First-principles data

- a-InGaZnO$_4$ obtained at a quenching rate of 3 K ps⁻¹, O atom (neighbours Ga at 1.83 Å (which has 4 O), Zn at 1.94 Å (4 O), In at 2.14 Å (5 O); H at 2.25 Å; 2.25 Å from the defect) at interstitial H (charge 0; as H on metal; nearest metals Zn at 1.7 Å, Ga at 2.1 Å, Zn at 2.8 Å, Ga at 3.2 Å and In at 3.4 Å): HSE06 on r2SCAN geometries (remark: a learned potential made the glass; this form is never the stable one in HSE06) oxygen-17 isotropic hyperfine coupling (HFC) -75.0 MHz, principal ¹⁷O HFCC (smallest in magnitude) -52.0 MHz, principal value of A(¹⁷O) with the second-largest magnitude -52.0 MHz, largest-magnitude principal component of the oxygen-17 hyperfine interaction -122 MHz